barium lead titanium oxide (Ba2PbTi3O9) (space group P4/mmm, tetragonal), at p = 5 GPa; r2SCAN (remark: doubtful); hole effective mass mh* harmonically averaged over directions 1.499 m0
Ga4Te3Se (space group P3m1, trigonal), uniaxial [0001] strain of +2%; r2SCAN+D3(BJ); hole effective mass mh* harmonically averaged over directions 0.308 m0